Simulation summary

α-cristobalite SiO2(101) with 4.9 single silanols per nm², band of the antisymmetric Si-O stretch of O bonded to two Si (one mode per cell) at the reacting site before the step O-SiMe3* + ZrCp(NMe2)3 → O-Zr(C5H5)(NMe2)2* + SiMe3(NMe2) (earlier: SiMe3(NMe2) binds at O-H and loses NMe2 as HNMe2), 1.6 nm² cell by DFT-PBEsol (remark: not checked against measurements; rough, from few k-points) → absolute IR intensity A per cell (E ∥ surface, both directions summed) 14 km/mol